electron-attachment-induced fragmentation of vapor-phase CBr3I into CBr3⁻ and neutral I / PBE0-D3(BJ)//ωB97X-D3(BJ) (remark: not checked against measurements) / 0 K thermochemical threshold energy -0.60 eV